Ti$_3$Se in #167
functional: MACE-MPA-0 (machine-learned potential)
formation energy per atom: -0.25 eV per atom

Ti$_3$Fe$_2$In in #123
functional: r2SCAN
calculated energy band gap: 0.00 eV

InAl$_3$N$_2$As$_2$ in #156, at 5 GPa
functional: PET-MAD-S 1.6 (machine-learned potential)
V/N: 16.7 Å^3/atom

Cs$_6$OPo$_2$ in #164
functional: PBEsol
Debye temperature derived from elastic moduli: 108.8 K

TaMo$_7$ in #123
functional: PBEsol
V/N: 15.6 Å^3/atom

CuPO$_2$ in #122
functional: LDA
V/N: 11.0 Å^3/atom

BiCuO$_4$ in #65, biaxial ε$_∥$ = -1%, (001) plane
functional: PET-OMat-S (machine-learned potential)
min. optical phonon freq. at Γ (imag. as negative): 57.78 cm^-1

PbSnSeTe in #160
functional: PBEsol
remark: without LO-TO splitting
ω$_{max}$(Γ): 122 cm^-1